B2GP-PLYP-D3(BJ)//ωB97X-D3(BJ) run on gas-phase dissociative ionization e⁻ + RhCp(PMe3) → RhCp + PMe3⁺ + 2 e⁻ (remark: not checked against measurements; a ground state's spin is unsure) finished: 0 K thermochemical threshold energy = 9.82 eV
HISS run on peroxide defect (q = +2) formed by hole self-trapping in amorphous Ga-Zn oxide with Ga:Zn = 2:1, localized within a few Å of an O site at the valence band maximum, originally coordinated by three Zn at 1.81, 1.84 and 1.91 Å (remark: a learned potential made the glass; not checked against measurements, and a related check on crystals missed; a single hole may be bound too weakly; one site in one model) finished: U_eff = -1.23 eV
HSE06 on r²SCAN geometries run on amorphous In-Ga-Zn oxide (In:Ga:Zn = 2:1:2), O atom (bonded to 1 In, 2 Ga and 1 Zn; to 2 Ga and 1 Zn without the defect; 3.94 Å from the defect) at interstitial H (charge -1; as a hydroxyl; nearest metals Zn at 2.3 Å, In at 2.5 Å, Zn at 2.5 Å, In at 2.6 Å and Ga at 2.7 Å) (remark: such values missed their lab check; a learned potential made the glass; it may ionize in a larger cell; metals trap two of the electrons, and in HSE06 such forms are almost never as stable as charge +1; includes a lasting rearrangement of the glass) finished: ¹⁷O C_Q = 2.47 MHz
HSE06 (partly with r²SCAN force constants) + T-matrix and Boltzmann transport run on zinc-blende GaSb (F-43m), P on Ga's site, neutral, 1e20 defects/cm³ (remark: the same calculation in r2SCAN missed its lab check; rough, as its electronic state depends on the k-points; the force constants are rough) finished: average phonon-defect relaxation rate 1/τ at 0.5 THz, force-constant change only = 1.3 ns⁻¹, average phonon-defect relaxation rate 1/τ at 1 THz, force-constant change only = 74 ns⁻¹, average phonon-defect relaxation rate 1/τ at 1.5 THz, force-constant change only = 120 ns⁻¹, average phonon-defect relaxation rate 1/τ at 2 THz, force-constant change only = 50 ns⁻¹, average phonon-defect relaxation rate 1/τ at 3 THz, force-constant change only = 12 ns⁻¹
ωB97M-V//ωB97X-D3(BJ) run on gas-phase oxygen transfer MoO2(acac)2 + CO → MoO(acac)2 + CO2, acac: acetylacetonate (remark: this method missed its lab check on transition metals' reaction enthalpies) finished: enthalpy of reaction at 298 K = -42.2 kJ/mol, ΔG_rxn (100 °C, 1 bar) = -41.6 kJ/mol, ΔG_rxn (200 °C, 1 bar) = -41.2 kJ/mol, ΔG_rxn (300 °C, 1 bar) = -40.7 kJ/mol, ΔG_rxn (400 °C, 1 bar) = -40.2 kJ/mol
DD-PBE0 run on oxygen vacancy point defect in non-crystalline In2O3, structure 2, 180 atoms per cell, E_F = E_C, μ = ½E(O2) (remark: a learned potential made the glass; not checked against measurements) finished: formation energy at the most stable site in charge state +2 = 1.59 eV, formation energy at the most stable site in charge state 0 = 2.24 eV
B2GP-PLYP-D3(BJ)//ωB97X-D3(BJ) run on the gas-phase dissociation InMe3(CO) → InMe2(CO) + CH3 (remark: not checked against measurements) finished: 0 K bond dissociation energy = 2.68 eV
r²SCAN ΔSCF on r²SCAN+rVV10 geometries run on bare TiN(100) surface, surface Ti atom (bonded to 5 N, and to C of the adsorbate; level with the adsorbate-free surface's top heavy atom) beside intact adsorbed acetylacetone (enol), at a coverage of 0.86/nm² (remark: its lab check passed, but had no case like this; its calibration, in a metal, may not carry over) finished: Ti 2p3/2 binding energy (referenced to the Fermi level, calibrated to one measured line) = 454.95 eV
r2SCAN meta-GGA run on amorphous In-Zn oxide (In:Zn = 1:5), Zn atom (bonded to 4 O; 2.39 Å from the defect) at interstitial H (charge +1; as a hydroxyl; nearest metals Zn at 2.3 Å, Zn at 2.4 Å, Zn at 2.4 Å, Zn at 2.5 Å and Zn at 2.9 Å) (remark: not checked against measurements; a learned potential made the glass; includes a lasting rearrangement of the glass; without the cell's charged background, about 0.2 eV higher per unit of positive charge; with the core hole its sign may differ) finished: Zn 1s binding energy shift in the initial-state approximation, relative to the Zn mean in the pristine film = -0.04 eV, Zn 1s binding energy shift without final-state effects, relative to the same atom in the absence of the defect = -0.04 eV
rev-vdW-DF2//r²SCAN+rVV10 run on otherwise Cl-covered Si(001)-2×1, reaction SiCl4(g) → SiCl3* + Cl* (dissociative adsorption) at the two atoms of one dimer (bare Si and bare Si), 2.36 nm² cell (remark: r2SCAN+rVV10 missed its lab check on barriers) finished: activation energy from the adsorbed state = 0.53 eV, energy of the activated complex with the isolated reactants taken as zero = -0.01 eV, reverse barrier = 1.97 eV, overall activation energy (maximum energy increase from any state to any later state) = 0.53 eV
LAK on r²SCAN geometries run on amorphous InGaZnO4 (cooled at 3 K/ps), O atom (neighbours Ga at 1.97 Å (which has 3 O), In at 2.20 Å (5 O), In at 2.23 Å (4 O), In at 2.37 Å (6 O); 2.64 Å from the defect) at an O vacancy (charge +1; the missing O was bonded to 1 In, 1 Ga and 2 Zn; nearest metals Ga at 1.8 Å, Zn at 1.9 Å, In at 2.5 Å, Zn at 2.8 Å and Ga at 3.6 Å) (remark: a learned potential made the glass; it may ionize in a larger cell; this form is never the stable one in HSE06) finished: s-orbital spin population in the atom's PAW sphere = 0.010 electrons, p spin population ρ_p inside the atom's PAW sphere = 0.046 electrons
ωB97M-V/SMD//B3LYP-D4 with no outer waters run on [Sn(H2O)5]²⁺ + H2PO4⁻ = [Sn(H2PO4)(H2O)4]⁺ + H2O (aqueous), ligand, in any protonation state: phosphate (remark: this method missed its lab check; the method's mean absolute error on like measurements is 8.1 log units) finished: base-10 logarithm of the binding constant K at 25 °C = 7.9, standard reaction free energy ΔG° at 25 °C = -45.3 kJ/mol
r²SCAN+rVV10 run on Si28B24N54C8H10 model of amorphous SiBCN with 8 at.% hydrogen, one NH3 molecule, lowest-energy interstitial site of one cell, centre 2.24 Å from the nearest pristine host atom, shortest contact with the host N···Si 2.05 Å, static configuration (remark: the glass is a bond-switching model; for the intact gas, which may also react with the glass) finished: 7th highest harmonic frequency from the guest-only partial Hessian = 760 cm-1, 8th highest harmonic frequency from the guest-only partial Hessian = 730 cm-1, 9th highest harmonic frequency from the guest-only partial Hessian = 330 cm-1, 10th highest harmonic frequency from the guest-only partial Hessian = 320 cm-1, 11th highest harmonic frequency from the guest-only partial Hessian = 270 cm-1, 12th highest harmonic frequency from the guest-only partial Hessian = 190 cm-1
PBEsol ΔSCF on r²SCAN+rVV10 geometries run on hydroxylated α-Al2O3(0001) (15.3 bridging OH/nm²), C atom (bonded to 3 H and Al; one of 2 alike) of intact adsorbed AlMe2(OiPr), at a coverage of 0.73/nm² (remark: not checked against measurements) finished: C 1s core-level shift (CLS) referenced to C coordinated by 3 H and Al in the free Al(CH3)2(OiPr) molecule = -2.10 eV
r²SCAN + Boltzmann transport with a constant mean free path run on orthorhombic Mg2Ru5B4 (Pbam), at the r2SCAN equilibrium geometry, lattice constants ordered c < a < b (remark: not checked against measurements) finished: transverse Lorentz-force magnetoresistance Δρ/ρ (mean over three axes, B × MFP = 100 T nm) = 3.0 %, transverse Lorentz-force magnetoresistance Δρ/ρ (mean over three axes, B × MFP = 1000 T nm) = 53 %, three-axis-averaged longitudinal orbital magnetoresistance at Bλ = 100 T·nm = 0.92 %, three-axis-averaged longitudinal orbital magnetoresistance at Bλ = 1000 T·nm = 15 %
PBE0-D3(BJ)//ωB97X-D3(BJ) run on gaseous Mg(SH), name: (sulfanyl)magnesium (remark: not checked against measurements) finished: vertical IE = 7.39 eV, adiabatic ionisation energy = 7.37 eV, EA_vert = 1.25 eV, EA (adiabatic) = 1.36 eV, anion vertical detachment energy = 1.42 eV
r2SCAN meta-GGA run on amorphous In-Ga-Zn oxide (In:Ga:Zn = 1:1:2), Zn atom (bonded to 4 O; 2.94 Å from the defect) at interstitial H (charge +1; as a hydroxyl; nearest metals Zn at 2.5 Å, Zn at 2.6 Å, In at 2.8 Å, Zn at 2.8 Å and Zn at 2.9 Å) (remark: not checked against measurements; a learned potential made the glass; without the cell's charged background, about 0.2 eV higher per unit of positive charge; with the core hole its sign may differ) finished: Zn 1s binding energy shift in the initial-state approximation, relative to the Zn mean in the pristine film = -0.14 eV, Zn 1s binding energy shift without final-state effects, relative to the same atom in the absence of the defect = 0.07 eV
DFT (PBEsol) run on wurtzite AlN:O with 6.25% anion-site substitution and 2.08% of cation sites vacant for charge compensation, (0001) film at +2% biaxial strain, Al47N45O3 cell, single domain (remark: the same calculation in r2SCAN+rVV10 missed its lab check) finished: substrate-clamped piezoelectric constant d33,f in the out-of-plane direction = 7.18 pm/V
transition-state theory on r²SCAN+rVV10 run on adsorbate-free GaN(10-10), reaction GeH4(g) → GeH3* + H* (dissociative adsorption; GeH3 goes to the N atom and H to the Ga atom) at two bonded surface atoms (bare Ga and bare N), 1.32 nm² supercell (remark: this method missed its lab check on barriers) finished: log rate (base 10, s⁻¹ per free site) with the gas at 1 Torr as the initial state, at 700 °C = 2.6, log rate (base 10, s⁻¹ per free site) with the gas at 1 Torr as the initial state, at 900 °C = 2.6, log rate (base 10, s⁻¹ per free site) with the gas at 1 Torr as the initial state, at 1100 °C = 2.7, log10 of the surface reaction rate constant in s⁻¹, starting from the adsorbed state, at 700 °C = 9.6, log10 of the surface reaction rate constant in s⁻¹, starting from the adsorbed state, at 900 °C = 9.9, log10 of the surface reaction rate constant in s⁻¹, starting from the adsorbed state, at 1100 °C = 10.2
r2SCAN meta-GGA run on 4H-SiC (P63mc), interstitial Si, 4H polytype, charge +2, atom: Si with 3 C at 1.86 Å and 6 Si at 2.30 to 2.36 Å, part of the defect finished: ground-state Bader charge of Si = 1.63 e
rev-vdW-DF2//r²SCAN+rVV10 run on clean InP(110) slab, reaction AsH3(g) → AsH2* + H* (dissociative adsorption; AsH2 goes to the In atom and H to the P atom) at two bonded surface atoms (bare In and bare P), cell area 1.47 nm² (remark: r2SCAN+rVV10 missed its lab check on barriers) finished: activation energy from the adsorbed state = 1.02 eV, energy of the activated complex with the isolated reactants taken as zero = 0.49 eV, reverse barrier = 1.40 eV
ωB97M-V//ωB97X-D3(BJ) run on gas-phase dissociation MeOH → OCH3 + H, parent molecule: methanol (remark: not checked against measurements) finished: 0 K bond dissociation energy = 4.34 eV
scalar-relativistic r²SCAN run on isolated neutral C–Ne diatomic system, for the lowest state found, signed by the polarity of the neon end finished: dipole at 0.7 Å internuclear separation = 5.37 D, dipole at 0.8 Å internuclear separation = 5.21 D, dipole at 0.9 Å internuclear separation = 4.89 D, dipole at 1 Å internuclear separation = 4.55 D, dipole at 1.1 Å internuclear separation = 4.19 D, dipole at 1.2 Å internuclear separation = 3.77 D
r²SCAN+rVV10 run on beta-Si3N4 (0001) with 6.0 OH and 6.0 NH groups per nm², reaction EtOH → OEt* + H* (by O-H scission, opening one of the surface's Si-N bonds; EtOH = ethanol), surface cell area 1.50 nm² (remark: not checked against measurements; the slab has a lower form) finished: ΔE_rxn (separated reactants → adsorbed products) = 0.31 eV